Simulation summary

Task: estimate the GGA-PBE result for SnPbBi$_{2}$O$_{6}$ (R$\bar{3}$, no. 148).
Answer: calculated density 8.178 g/cm^3, mean NN distance 2.199 Å, a-axis length 6.333 Å, c-axis length 14.73 Å and average Bi-site bond length (6 nearest neighbors) 2.422 Å